Calculated properties

According to r2SCAN, RbSeO2F [P31] has a magnetic moment per atom of 0.00 μB per atom.
According to optB86b-vdW, Bi2InAlSe6 [R3m] has a magnetic moment per atom of 0.00 μB per atom.
According to r2SCAN, SrNi12B6 [R-3m] has a magnetic moment per atom of 0.00 μB per atom.
At the r2SCAN+rVV10 level, Y4N2S3 [C2/m] shows a magnetic moment per atom of 0.00 μB per atom.
At the r2SCAN+rVV10 level, GaSnO(BO3) [Pnma] shows a magnetic moment per atom of 0.00 μB per atom.
According to r2SCAN, CaCo2Ga9 [P6/mmm] has a magnetic moment per atom of 0.00 μB per atom.
At the r2SCAN+rVV10 level, BaCd3Te4 [P3121] shows a magnetic moment per atom of 0.00 μB per atom.
At the r2SCAN+rVV10 level, CsGe2F7 [P2] shows a magnetic moment per atom of 0.00 μB per atom.